{"formula": "rutile SnO₂", "sg": "No. 136", "case": "pair made of O-site F and a vacancy on the Sn sublattice, charge -2, spin 1/2, about C1 symmetry, nucleus: Sn with 6 O at 2.06 to 2.08 Å, 3.57 Å from the atom with the most spin", "xc": "r²SCAN on HSE06 geometries", "remark": "the isotropic part lacks core polarization", "¹¹⁹Sn isotropic hyperfine parameter [MHz]": 35.1, "anisotropic ¹¹⁹Sn hyperfine coupling constant b (A∥ = a + 2b) [MHz]": -1.01}